formula & symmetry & system & functional & result \\
\hline
wurtzite ZnSe & P6₃mc & tantalum-on-zinc substitution (Ta_Zn), with 6.25% tantalum & r2SCAN meta-GGA & cell length a 4.028 Å; unit-cell edge length c 6.579 Å; mean dopant–neighbour distance over the 4 closest atoms 2.575 Å; change in average atomic volume 1.254 % \\
hexagonal WN & P-6m2 & bismuth-on-tungsten substitution (Bi_W), 1-in-18 replacement & r2SCAN meta-GGA & cell length a 2.869 Å; unit-cell edge length c 3.000 Å; mean dopant–neighbour distance over the 6 closest atoms 2.453 Å; change in average atomic volume 4.990 % \\
B6 Ba2 O12 Pb1 & R-3 & lanthanum-on-barium substitution (La_Ba), 1-in-4 replacement & r2SCAN meta-GGA & cell length a 7.153 Å; unit-cell edge length c 19.79 Å; mean dopant–neighbour distance over the 6 closest atoms 2.463 Å; change in average atomic volume 3.746 % \\
Ba2CaS3 & P-3m1 & P substituting for S (next to 3 Ba and 3 Ca), 1 in 12 & r2SCAN meta-GGA & cell length a 4.394 Å; unit-cell edge length c 10.70 Å; mean dopant–neighbour distance over the 6 closest atoms 3.108 Å; change in average atomic volume 0.790 % \\